cubic Y2O3 [Ia-3], Al on Y's site, charge -1, spin 1/2, on the Y site with 6 O at a mean 2.28 Å, about C1 symmetry, nucleus: Y with 6 O at 2.22 to 2.47 Å, 3.77 Å from the atom with the most spin; PBEsol on HSE06 geometries (remark: hardly checked against measurements for such a metal; the orbital term is left out, and may be large; the isotropic part lacks core polarization); ⁸⁹Y isotropic hyperfine coupling constant -49.5 MHz; A$_{dip}$(⁸⁹Y) (A∥ = A$_{iso}$ + 2A_dip) -3.78 MHz